DFT results

Calculations on the initial uptake of RuO4 after the inhibitor trichloro(propyl)silane (100 Pa; a layer with a one-molecule gap in each cell wherever it stays) on clean TiN(100) vs. amorphous Si3N4 (4.3 NH2/nm², 4.3 NH/nm²) (precursor gas at 10 Pa) with transition-state theory on optB88-vdW//r2SCAN+rVV10 (no better than guessing on published processes) (remark: r2SCAN+rVV10 missed its lab check on sticking probabilities; first steps on ideal surfaces, not a film's selectivity; one patch of a glass that a learned potential made; the slab has a lower form; this approach missed its lab check on selectivity; uptake on Si3N4 is rough; uptake on TiN(100) may be too high) yield a base-10 logarithm of the TiN(100)-to-Si3N4 uptake rate ratio at 150 °C of 9.7 and a base-10 logarithm of the TiN(100)-to-Si3N4 uptake rate ratio at 250 °C of 9.5.